compound  symmetry  functional  theoretical largest eigenvalue gap in the neighborhood of the Fermi level [eV]  theoretical ε(lowest unoccupied) − ε(highest occupied) [eV]
orthorhombic Cd6 S1 Se2 Te3  #21  mTASK  1.954  1.954
orthorhombic As3 Cd2 Cs1 Mg2  #47  r2SCAN meta-GGA  1.082  1.082